First-principles data

When A15 wolfram ((001) in-plane biaxial strain of +1.5%, no out-of-plane cell relaxation) is calculated with HSE06 (remark: without LO-TO splitting), the highest zone-center phonon is 241 cm-1.